At the GGA-PBEsol level, HfTi2N3(110) surface (space group I4/mmm, No. 139) (t_film = 8.7 Å) shows a work function of 2.54 eV. According to GGA-PBE, Co substituting for Cu (site 2 of 2) in KCu2VSe4 (space group Ama2) (12.5% Co) has a theoretical widest gap near the Fermi level of 0.393 eV and a theoretical gap between filled and empty levels of 0.393 eV.